Crystal & Symmetry & Case & Theory & Remark & Result & experimental value \\
\hline
AlN$_5$Ti$_4$ & I4/mmm, #139 & - & r2SCAN meta-GGA & - & electrical resistivity due to phonon scattering at 300 K in the direction of highest conductivity, calculated with r²SCAN 20.37 μΩ cm; maximum-to-minimum directional resistivity ratio from the r²SCAN functional 4.03; phonon contribution to the resistivity at 77 K (Ziman formula, r2SCAN meta-GGA) 1.96 μΩ cm; r2SCAN phonon-limited TCR at 300 K 0.437 % per K; r2SCAN Drude scattering time τ at 300 K 4.6 fs; Drude plasma frequency calculated with r2SCAN 6.27 eV & - \\
AgCdSCl & P4/mmm & (210) surface & r2SCAN meta-GGA & - & surface energy σ 0.25 J m-2 & - \\
Tl2GaTi(AsO4)3 & P213 & - & r2SCAN meta-GGA & - & atomic volume 13.9 Å³/atom & - \\
o-MoPRu & - & - & r2SCAN meta-GGA & - & G 124 GPa; Young's modulus E 324 GPa & - \\
PrScO3 & Pnma & - & r2SCAN meta-GGA & 4f levels left out & theoretical band gap E$_g$ 4.87 eV & band gap = 4.74 eV \\
AgBrF$_3$HSr$_3$ & Imm2, #44 & - & r2SCAN meta-GGA & - & theoretical density 4.52 g/cm^3; formation energy ΔE$_{cp}$ relative to the most competing phases 111 meV/atom; energy of cohesion 4.21 eV atom⁻¹ & - \\
GaRh3O6 & R-3 & - & r2SCAN meta-GGA & - & bulk modulus 244 GPa & - \\
Cu5O6 & P2/m & - & r2SCAN+U & - & theoretical band gap E$_g$ 0.21 eV & - \\